Computed values

GaAlO3 (R3c), temperature: 300
functional: r²SCAN
lattice thermal conductivity in its best direction at 300 K by the Boltzmann equation in r2SCAN: 19.10 W/(m K)
mean lattice thermal conductivity with one isotope of each element at 300 K by the Boltzmann equation in r2SCAN: 17.29 W/(m K)
share of the heat-carrying phonons' scattering that is by four-phonon collisions at 300 K by the Boltzmann equation in r2SCAN: 3.0 %
free path beyond which half of the heat is carried at 300 K by the Boltzmann equation in r2SCAN: 83.4 nm
lattice thermal conductivity along a at 300 K by the Boltzmann equation in r2SCAN: 16.19 W/(m K)
lattice thermal conductivity along b at 300 K by the Boltzmann equation in r2SCAN: 16.19 W/(m K)

tetragonal CdZnTe2 (I-42d, #122)
functional: r²SCAN+rVV10 with independent particles and HSE06's gap, at long wavelengths
long-wave birefringence by independent particles: 0.019
long-wave refractive index by independent particles: 2.71